Crystal  Symmetry  Method  Result
K2CuVSe4  Fddd  r2SCAN+rVV10  d_NN(V–Se) 2.29 angstrom; d_NN(Cu–Se) 2.40 angstrom; d_NN(K–Se) 3.35 angstrom
TiCrB2  Amm2  r²SCAN  d_NN(B–B) 1.77 angstrom; d_NN(Cr–B) 2.21 angstrom; d_NN(Ti–B) 2.27 angstrom
CaScGa2  Amm2  r²SCAN  d_NN(Ga–Ga) 2.56 angstrom; d_NN(Sc–Ga) 2.96 angstrom; d_NN(Ca–Ga) 3.00 angstrom
ErScO2Te  P2_1/m  r²SCAN  d_NN(Sc–O) 2.05 angstrom; d_NN(Er–O) 2.21 angstrom; d_NN(Sc–Te) 3.00 angstrom
Cu3Ag  Pmmm  r²SCAN  d_NN(Cu–Cu) 2.51 angstrom; d_NN(Cu–Ag) 2.66 angstrom
TiMoCo6  Pmm2  r²SCAN  d_NN(Co–Co) 2.39 angstrom; d_NN(Ti–Co) 2.50 angstrom; d_NN(Mo–Co) 2.51 angstrom
Sr5MgZn4  P4/mmm  r²SCAN  d_NN(Sr–Zn) 3.33 angstrom; d_NN(Sr–Mg) 3.63 angstrom
La3ZnSi2  Pnma  r²SCAN  d_NN(Zn–Si) 2.53 angstrom; d_NN(La–Zn) 3.08 angstrom; d_NN(La–Si) 3.14 angstrom
C16H6S6  C2/c  r2SCAN+rVV10  d_NN(C–H) 1.08 angstrom; d_NN(C–C) 1.37 angstrom; d_NN(C–S) 1.72 angstrom
Sr2Cu4Ga3Sn  P-4m2  r²SCAN  d_NN(Cu–Ga) 2.46 angstrom; d_NN(Cu–Sn) 2.63 angstrom; d_NN(Sr–Cu) 3.30 angstrom
Na5SnAs3  P2_1/c  r²SCAN  d_NN(Sn–As) 2.60 angstrom; d_NN(Na–As) 2.92 angstrom
GaAlVF6  P312  r2SCAN+U  d_NN(Al–F) 1.82 angstrom; d_NN(V–F) 2.09 angstrom; d_NN(Ga–F) 2.62 angstrom
BaMn2FeH8  P-3  r²SCAN  d_NN(Fe–H) 1.58 angstrom; d_NN(Mn–H) 1.87 angstrom; d_NN(Ba–H) 2.75 angstrom
Mn2PdS4  C2/m  r²SCAN  d_NN(Mn–S) 2.40 angstrom; d_NN(Pd–S) 2.42 angstrom
Ac5Os2O12  C2/m  r²SCAN  d_NN(Os–O) 1.99 angstrom; d_NN(Ac–O) 2.50 angstrom
Li3RaAs2  C2/m  r²SCAN  d_NN(As–As) 2.52 angstrom; d_NN(Li–As) 2.61 angstrom; d_NN(Li–Li) 2.69 angstrom; d_NN(Ra–As) 3.40 angstrom